{"formula": "triclinic Y₅TaWO₁₂", "sg": "No. 2", "xc": "DFT (r2SCAN)", "ΔE_f [eV per atom]": -3.50}
{"formula": "Y2Mo3N6", "sg": "P63/mcm", "xc": "DFT (r2SCAN)", "magnetization M [μB per atom]": 0.00}